Calculated properties

## Cs2BrClF12 [R-3]
DFT-r2SCAN results
ΔE$_{mix}$ vs. R-3 CsClF$_{6}$ and R-3 CsBrF$_{6}$: 0.433 meV/atom